DFT results

We ran MACE-MPA-0 (machine-learned potential) on SrCaZrTiO6 [I-4] (remark: doubtful: the cell and its end members may not have kept one structure) and found that its energy relative to the composition-weighted average of Sr2ZrTiO6 and Ca2ZrTiO6 in their I4/m forms is 1.056 meV per atom.